Calculated properties

[LDA] Na2TlNbO4 (space group I-42m), -3% biaxial strain in the (001) plane: mean atomic volume = 15.5 A^3/atom
[r2SCAN+SOC] BaAg5 (space group P6/mmm): DOS within ~0.2 eV of EF = 0.508 states/eV per atom
[r²SCAN] orthorhombic ordered CaGa0.5Al0.5 (space group Cmcm): formation energy = -0.41 eV/atom
[TASK] tetragonal ScAgW2O8 (space group I-4m2), at 7.5 GPa: calculated Eg^dir = 1.720 eV